* amorphous In-Zn mixed oxide with a molar In-to-Zn ratio of 2:1, In atom (bonded to 5 O; 3.28 Å from the defect) at interstitial H (charge +1; as a hydroxyl; nearest metals Zn at 2.3 Å, Zn at 2.4 Å, In at 2.7 Å, Zn at 2.9 Å and In at 2.9 Å): HSE06 on r2SCAN geometries (remark: such values missed their lab check, which had only other elements; a learned potential made the glass) ¹¹⁵In quadrupolar coupling constant C_Q 163 MHz
* amorphous oxide with a metal composition of In:Ga:Zn = 2:1:2, In atom (bonded to 6 O; 3.74 Å from the defect) at interstitial H (charge -1; as a hydroxyl; nearest metals In at 2.6 Å, Zn at 2.6 Å, Zn at 2.6 Å, In at 2.7 Å and In at 2.8 Å): HSE06 on r2SCAN geometries (remark: such values missed their lab check, which had only other elements; a learned potential made the glass; it may ionize in a larger cell; metals trap two of the electrons, and in HSE06 such forms are almost never as stable as charge +1) ¹¹⁵In quadrupolar coupling constant C_Q -120 MHz
* amorphous oxide with a metal composition of In:Ga:Zn = 2:3:1, In atom (bonded to 6 O; 2.65 Å from the defect) at interstitial H (charge -1; as a hydroxyl; nearest metals Zn at 2.3 Å, Ga at 2.5 Å, In at 2.7 Å, In at 3.0 Å and Ga at 3.1 Å): r2SCAN (remark: such values missed their lab check, which had only other elements; a learned potential made the glass; it may ionize in a larger cell; metals trap two of the electrons, and in HSE06 such forms are almost never as stable as charge +1; includes a lasting rearrangement of the glass) ¹¹⁵In quadrupolar coupling constant C_Q 152 MHz, quadrupolar asymmetry parameter ηQ 0.86
* amorphous In-Ga mixed oxide with a molar In-to-Ga ratio of 1:5, In atom (with a share of the trapped electrons; neighbours O at 2.14, 2.20 and 2.22 Å; nearest metal Ga at 2.70 Å; 2.21 Å from the defect) at an O vacancy holding one H (charge -1; as H on metal; the missing O was bonded to 1 In and 2 Ga; nearest metals Ga at 1.6 Å, Ga at 2.0 Å, In at 2.2 Å, Ga at 3.3 Å and Ga at 3.3 Å): HSE06 on r2SCAN geometries (remark: such values missed their lab check, which had only other elements; a learned potential made the glass; metals trap two of the electrons, and in HSE06 such forms are almost never as stable as charge +1) ¹¹⁵In quadrupolar coupling constant C_Q -397 MHz, quadrupolar asymmetry parameter ηQ 0.34
* amorphous In-Zn oxide (In:Zn = 5:1), In atom (bonded to 5 O; to 6 O without the defect; 2.50 Å from the defect) at an O vacancy holding two H (charge +2; as one H on metal and a hydroxyl; the missing O was bonded to 2 In and 1 Zn; nearest metals Zn at 1.9 Å, In at 2.3 Å, In at 2.5 Å, Zn at 2.7 Å and In at 3.4 Å): r2SCAN (remark: such values missed their lab check, which had only other elements; a learned potential made the glass) ¹¹⁵In quadrupolar coupling constant C_Q -237 MHz, quadrupolar asymmetry parameter ηQ 0.80
* amorphous In-Zn oxide (In:Zn = 1:2), In atom (bonded to 6 O; to 5 O without the defect; 3.55 Å from the defect) at an O vacancy (charge 0; the missing O was bonded to 5 Zn; nearest metals Zn at 1.7 Å, Zn at 1.8 Å, Zn at 2.0 Å, Zn at 2.1 Å and Zn at 2.5 Å): r2SCAN (remark: such values missed their lab check, which had only other elements; a learned potential made the glass; it may ionize in a larger cell) ¹¹⁵In quadrupolar coupling constant C_Q 111 MHz, quadrupolar asymmetry parameter ηQ 0.89
* amorphous oxide with a metal composition of In:Ga:Zn = 4:1:1, In atom (bonded to 6 O at 2.14 to 2.48 Å), defect-free, quenched sample 7: HSE06 on r2SCAN geometries (remark: such values missed their lab check, which had only other elements; a learned potential made the glass) ¹¹⁵In quadrupolar coupling constant C_Q 191 MHz
* amorphous In-Ga-Zn oxide (In:Ga:Zn = 1:2:1), In atom (with a share of the trapped electrons; neighbours O at 2.04, 2.17 and 2.20 Å; nearest metal Ga at 2.85 Å; 1.79 Å from the defect) at an O vacancy (charge 0; the missing O was bonded to 1 In, 1 Ga and 1 Zn; nearest metals Ga at 1.7 Å, In at 1.8 Å, Zn at 1.9 Å, Ga at 3.7 Å and In at 4.0 Å): LAK on r2SCAN geometries (remark: such values missed their lab check, which had only other elements; a learned potential made the glass; the sign means little, as η is near 1) ¹¹⁵In quadrupolar coupling constant C_Q -332 MHz, quadrupolar asymmetry parameter ηQ 0.90